| Crystal | Symmetry | Functional | Remark | Mixing energy relative to Sc4C3 and Lu4C3 in the I-43d structure [meV atom⁻¹] |
|---|---|---|---|---|
| Sc3Lu5C6 | P1 | AM05 | doubtful: it includes the strain energy of another functional's geometry | 9.219 |